Computed values

* TaCrGa in C2/m: r2SCAN lattice parameter a 8.533 Å, b 5.036 Å, c lattice constant 4.878 Å
* trigonal MgCuS2 in P3m1: r2SCAN lattice parameter a 3.810 Å, c lattice constant 6.353 Å, ρ_calc 3.159 g/cm³, mean distance to the closest neighbouring atom 2.320 Å, shortest nearest-neighbor distance 2.300 Å
* tetragonal TaSiTe in P4/nmm, iodine substituting for tellurium (I_Te), 1 in 8: r2SCAN+rVV10 lattice parameter a 3.514 Å, c lattice constant 10.21 Å, average nearest-neighbor distance at the 4-coordinate dopant site 2.948 Å, ΔV/V (per-atom volumes) 0.481 %
* trigonal CoCu in P3m1: PBEsol lattice parameter a 2.473 Å, c lattice constant 28.71 Å
* monoclinic La5YSb6 in C2/m: r2SCAN lattice parameter a 7.968 Å, b 13.80 Å, c lattice constant 7.969 Å, ρ_calc 6.086 g/cm³, mean distance to the closest neighbouring atom 3.215 Å, β angle of the conventional unit cell 109.5 deg
* monoclinic RbHgSbSe3 in P2_1/c, indium substituting for mercury (In_Hg), 1 in 4: r2SCAN (remark: doubtful: the k-mesh, or the interpolation on it, may be too coarse) lattice parameter a 7.838 Å, b 11.62 Å, c lattice constant 8.945 Å
* orthorhombic Ta3W2Mo3 in Immm: r2SCAN lattice parameter a 3.201 Å, b 4.521 Å, c lattice constant 18.18 Å, ρ_calc 15.13 g/cm³, mean distance to the closest neighbouring atom 2.732 Å, shortest nearest-neighbor distance 2.693 Å
* orthorhombic La6Pd9Au3SiSb11 in C222: r2SCAN lattice parameter a 6.638 Å, b 19.94 Å, c lattice constant 10.44 Å
* Nb4C2SiGe in P-6m2: r2SCAN lattice parameter a 3.247 Å, c lattice constant 12.39 Å, ρ_calc 7.284 g/cm³, mean distance to the closest neighbouring atom 2.330 Å, shortest nearest-neighbor distance 2.208 Å
* hexagonal BaNiO3 in P6_3mc, germanium substituting for nickel (Ge_Ni), 1 in 6: PBEsol lattice parameter a 5.607 Å, c lattice constant 4.815 Å, average nearest-neighbor distance at the 6-coordinate dopant site 1.909 Å, ΔV/V (per-atom volumes) 1.200 %
* LaAuAsH in P3m1, S substituting for As, 1 in 8: r2SCAN lattice parameter a 4.386 Å, c lattice constant 4.555 Å, average nearest-neighbor distance at the 3-coordinate dopant site 2.933 Å, ΔV/V (per-atom volumes) 0.676 %
* monoclinic Ta2W2SSe7 in Pm, indium substituting for tungsten (In_W) (next to 2 S and 4 Se), 1 in 8: r2SCAN+rVV10 lattice parameter a 5.865 Å, b 3.399 Å, c lattice constant 12.93 Å, average nearest-neighbor distance at the 6-coordinate dopant site 2.708 Å, ΔV/V (per-atom volumes) 1.870 %
* Rb-Bi compound RbBi<sub>2</sub> in Fd-3m, #227, potassium-on-rubidium substitution, 25% K doping: r2SCAN (remark: doubtful: the k-mesh, or the interpolation on it, may be too coarse) lattice parameter a 9.632 Å, average nearest-neighbor distance at the 16-coordinate dopant site 3.997 Å, ΔV/V (per-atom volumes) 0.868 %
* InSn in Pmmn, Zn substituting for In, 6.25% Zn: PBEsol (remark: doubtful: the k-mesh, or the interpolation on it, may be too coarse) lattice parameter a 3.222 Å, b 4.933 Å, c lattice constant 6.478 Å
* Ag3Te2 in P-421m: PBEsol lattice parameter a 6.989 Å, c lattice constant 5.117 Å, ρ_calc 7.692 g/cm³, mean distance to the closest neighbouring atom 2.792 Å, shortest nearest-neighbor distance 2.775 Å
* triclinic TiCuAl2 in P1: r2SCAN lattice parameter a 2.790 Å, b 2.790 Å, c lattice constant 9.035 Å